First-principles data

pristine cobalt (0001) substrate, surface Co atom (bonded to 9 Co, and to C of the adsorbate; level with the adsorbate-free surface's top heavy atom) beside intact adsorbed benzotriazole, coverage = 1.19/nm2 by r2SCAN ΔSCF on r2SCAN+rVV10 geometries (remark: its lab check passed, but had no case like this; about the mean of a spin-split line) → Co 2p3/2 BE shift from the substrate signal -0.10 eV, initial-state contribution to the Co 2p3/2 core-level shift relative to the substrate peak -0.11 eV, final-state relaxation term in BE(Co 2p3/2) − BE(substrate Co 2p3/2) 0.01 eV
bare RuAl(110) surface, Co atom (bonded to 4 C and Co, and to 2 Al of the surface) of intact adsorbed dicobalt hexacarbonyl tert-butylacetylene, coverage = 1.00/nm2 by RPBE ΔSCF on r2SCAN+rVV10 geometries (remark: not checked against measurements; partly dissociated, with a bond stretched by over 18%; at best metastable, as a reacted form is lower; less sure for a transition metal in a compound) → core-level Co 2p3/2 binding-energy shift (relative to Co bonded to 5 C and Co in gaseous CCTBA, after adding the adsorbate-free surface's work function) -3.28 eV